Calculated properties

[rev-vdW-DF2] sublimation Al2(OtBu)6(s) → Al2(OtBu)6(g), molecular crystal, space group P-1, 1 formula unit per primitive cell, hypothetical packing copied from the In analogue, an ordered model of a disordered crystal (remark: this method missed its lab check on differences between like compounds; this functional's sublimation energies depend on the pseudopotentials): sublimation energy excluding zero-point and thermal contributions = 139.4 kJ/mol, molar sublimation enthalpy Δ_subH_m(298 K) = 136.3 kJ/mol, cohesive energy of the crystal relative to unrelaxed molecules = 144.5 kJ/mol, energy of the gas-phase optimised molecule relative to the isolated molecule in its crystal conformation = -5.1 kJ/mol
[DFT-HSE06] m-HfO2, phosphorus substitutional on oxygen, threefold-coordinated O site, charge state +5, P relaxed off-site into an interstitial–vacancy-like configuration: d(P–Hf) for the nearest Hf atom among the neighbours of P and of its original site = 2.55 Å, k_stretch(P–Hf) for the Hf closest to P among those adjacent to it or to its initial site = 10.8 eV/Å², d(P–O) for the 4th closest O atom among the neighbours of P and of its initial site = 2.68 Å, stretching constant k(P–O) for the 4th nearest O among atoms neighboring P or its starting site = -0.4 eV/Å², interatomic distance from P to its 2nd nearest Hf among the neighbours of P and of its original site = 2.78 Å, longitudinal force constant between P and the 2nd nearest of the Hf atoms neighboring it or its starting site = 6.1 eV/Å²
[r2SCAN+rVV10] shorted MIM capacitor with a wurtzite AlN(0001) dielectric and Pd(110) electrodes, 8 cation monolayers numbered in the direction of the polarization, single-domain state, abrupt contacts to face-centred cubic Pd strained onto the film (remark: not checked against measurements): out-of-plane polar cation–anion displacement δz in cation plane 7 = 0.57 Å, out-of-plane polar cation–anion displacement δz in cation plane 8 = 0.62 Å
[DFT-r2SCAN] amorphous In-Ga oxide (In:Ga = 2:1), O atom (bonded to 3 In and 1 Ga; to 4 In and 1 Ga without the defect; 2.87 Å from the defect) at an O vacancy holding two H (charge +2; as one H on metal and a hydroxyl; the missing O was bonded to 4 In; nearest metals In at 2.1 Å, In at 2.2 Å, In at 2.3 Å, In at 2.6 Å and In at 3.6 Å) (remark: such values missed their lab check; a learned potential made the glass): ¹⁷O quadrupolar coupling constant C_Q = 0.85 MHz, quadrupolar asymmetry = 0.87
[ωB97M-V//PBE0-D3(BJ)] gas-phase reaction [Mo(OMe)4]2 → 2 Mo(OMe)4 (remark: not checked against measurements; spin-contaminated; a ground state's spin is unsure): 298 K dissociation enthalpy = 190.1 kJ/mol, reaction Gibbs free energy at 298 K and 1 bar = 129 kJ/mol, reaction Gibbs free energy at 500 K and 1 bar = 91 kJ/mol, reaction Gibbs free energy at 700 K and 1 bar = 55 kJ/mol
[PBE0-D3(BJ)//ωB97X-D3(BJ)] ligand-exchange channel of the gas-phase NbF5 + SiH3N(CH3)2 reaction leading to Nb(N(CH3)2)F4 + SiH3F (remark: not checked against measurements): 298 K reaction enthalpy = -35.7 kJ/mol
[TASK on r2SCAN+rVV10 geometries] polar Pca2_1 Hf0.5Zr0.5O2(111) slab between the (0001) faces of two ruthenium electrodes shorted together, cation-ordered monodomain film of 8 cation layers, hcp Ru electrodes strained to the film lattice, sharp interfaces, P relative to cubic fluorite (remark: not checked against measurements): out-of-plane electric field E_film (negative if opposed to the polarization P) = 1.1 MV/cm
[DFT-r2SCAN] alpha-Al2O3, indium interstitial, most stable configuration on the diffusion path (remark: not checked against measurements): lowest principal value of the elastic dipole tensor for q = +3, EF = E_VBM (positive = expansive) = 20.7 eV, intermediate principal value of the elastic dipole tensor (positive = expansive) for charge state +3, Fermi level at the VBM = 26.1 eV, highest principal component of the elastic dipole tensor, P_max (charge state +3, Fermi level at the valence band maximum, positive for expansion of the host) = 62.8 eV
[binary-encounter-Bethe (BEB) theory on Hartree-Fock orbitals with an ωB97M-V threshold] gaseous CBr, name: bromomethylidyne radical (remark: not checked against measurements): total EI cross section (10 eV) = 0.0975 Å², total EI cross section (12 eV) = 0.280 Å², total EI cross section (15 eV) = 1.04 Å², total EI cross section (20 eV) = 2.45 Å², total EI cross section (30 eV) = 4.23 Å², total EI cross section (50 eV) = 5.55 Å²
[DD-PBE0 on HSE06 geometries] InGaZnO4 [P2/m], fluorine-fluorine pair (F_i–F_O), Ga and Zn ordered in rows, charge +1, spin 1/2, on the O site with 2 Ga and 2 Zn at a mean 1.99 Å, about C1 symmetry, nucleus: Ga with 5 O at 1.89 to 2.09 Å, 3.5 Å from the atom with the most spin (remark: the sign means little, as η is near 1): CQ(⁶⁹Ga) = 7.54 MHz
[PBEsol ΔSCF on r2SCAN+rVV10 geometries] clean (111) surface of iridium, F atom (bonded to Ir of the surface) of adsorbed atomic F, at a coverage of 0.98/nm² (remark: not checked against measurements): F 1s XPS chemical shift referenced to F bonded to H in the free HF molecule after addition of the adsorbate-free surface's work function = -6.71 eV
[DFT-r2SCAN] GaAl7N8 [Cm], La on Al's site, an ordered alloy, on the 2a site with 4 N neighbours at a mean 1.90 Å: La–N nearest-neighbour bond length for charge +1 = 2.25 Å, magnitude of the La displacement from its lattice site for defect charge +1 = 0.18 Å, La–N nearest-neighbour bond length for charge 0 = 2.28 Å, magnitude of the La displacement from its lattice site for defect charge 0 = 0.01 Å